## orthorhombic ordered Sn0.75Si0.25O2 [No. 71]
r2SCAN results
ΔHf: -2.1 eV/atom

## orthorhombic WTi3O8 [No. 65], V_O^0 defect (site 1 of 3), simulation box of 24 atoms
PBE results
remark: doubtful
average DOS within approximately ±0.4 eV of the Fermi level: 0.376 states/eV per atom
spin polarization near the Fermi level: 1.80 %

## orthorhombic W2MoSi6 [No. 21], (001) facet, 19.9 Å thick film
PET-OMAD-S (machine-learned potential) results
specific surface energy: 1.9 J/m²

## Hf2CSn MAX phase, B_C defect, 1 in every 8 substituted
AM05 results
remark: doubtful: it includes the strain energy of another functional's geometry
substitutional energy: 0.7 eV